Simulation summary

Compound, Case, Theory, Remark, Result
a-Ge30Sb15Se37Te18, -, r²SCAN+rVV10, a learned potential made the glass, harmonic heat capacity at 100 K 0.202 J/(g K); harmonic heat capacity at 150 K 0.234 J/(g K); harmonic heat capacity at 200 K 0.248 J/(g K); harmonic heat capacity at 250 K 0.256 J/(g K); harmonic heat capacity at 300 K 0.260 J/(g K); harmonic heat capacity at 400 K 0.264 J/(g K)
a-O0.6667Te0.3333, "As_{Te}, site average", HSE06, this method failed its lab check; a learned potential made the glass, donor level (1+/0) above Ev 2.46 eV; donor level (1+/0) below Ec 1.46 eV; acceptor level (0/1-) above Ev 0.84 eV; acceptor level (0/1-) below Ec 3.09 eV; transition level (1+/1-) above Ev 1.65 eV; transition level (1+/1-) below Ec 2.27 eV
a-Al0.4286O0.4286N0.1429, "Si_{Al}, site average", HSE06, this method failed its lab check in oxides; a learned potential made the glass, donor level (1+/0) above Ev 4.48 eV; donor level (1+/0) below Ec 0.09 eV; acceptor level (0/1-) above Ev 3.57 eV; acceptor level (0/1-) below Ec 1.00 eV; transition level (1+/1-) above Ev 4.03 eV; transition level (1+/1-) below Ec 0.54 eV
"a-SiAlOxNy (Si:Al = 86:14, O:N = 72:28)", -, r2SCAN, a learned potential made the glass, formation energy per atom (ΔEf) -2.310 eV per atom